DFT results

aluminum chloride AlCl₃, free-standing 2D crystal, both in-plane lattice constants changed by +2% by DFT (LDA) → E_vac − E_CBM 2.60 eV
Bi2ScSbTe6, sheet by DFT (r2SCAN) (remark: doubtful) → E_vac − E_CBM 4.60 eV
BiS₃Sb, free-standing 2D crystal by HSE06@PBE → E_vac − E_CBM 4.92 eV
Sb₂SeTe₂, free-standing 2D crystal, both in-plane lattice constants changed by +4.8% by PW91 → E_vac − E_CBM 5.16 eV